{"compound": "ordered Hf0.25Zr0.75O2", "space_group": "C2/m, No. 12", "method": "r²SCAN", "average distance from the Zr site to its 6 nearest neighbors [Å]": 2.107}
{"compound": "Cu3 Fe1 Ni3", "space_group": "I4mm, No. 107", "method": "HSE", "remark": "doubtful: it relaxed to a cell whose proportions differ from the given one's by over 8%", "DOS within ~0.2 eV of EF [states/eV per atom]": 0.366, "degree of spin polarisation around EF [%]": -37.80, "highest spin moment of any atom [Bohr magnetons]": 3.307}